Simulation summary

[PET-OMAD-S (machine-learned potential)] tetragonal Ga₂Sc₃Zn (P4/mmm), V_Ga[0], relative to the pure elements, supercell of 24 atoms: ΔEf = 1.66 eV
[r2SCAN] tetragonal germanium(IV) nitride (I4₁/amd), Fe_Ge (4-fold site), substituted fraction x = 1/12: theoretical maximum bandgap in the neighbourhood of the Fermi energy = 0.571 eV, theoretical highest occupied to lowest unoccupied eigenvalue gap = 0.000 eV